Calculated properties

Compound & Case & Functional & Remark & ¹⁷O NMR quadrupolar coupling parameter C_Q [MHz] \\
\hline
amorphous In-Ga-Zn oxide (In:Ga:Zn = 2:1:2) & O atom (bonded to 2 In and 1 Zn; to 3 In and 1 Zn without the defect; 3.02 Å from the defect) at interstitial H (charge +1; as a hydroxyl; nearest metals Zn at 2.5 Å, Zn at 2.5 Å, Ga at 2.5 Å, In at 2.7 Å and In at 3.2 Å) & HSE06 on r2SCAN geometries & such values missed their lab check; a learned potential made the glass & 5.49 \\
In-Ga-O in the amorphous phase (In:Ga at. ratio 3:1) & O atom (bonded to 4 In at 2.12 to 2.26 Å), defect-free, melt-quenched sample 8 & LAK on r2SCAN geometries & such values missed their lab check; a learned potential made the glass & 2.14 \\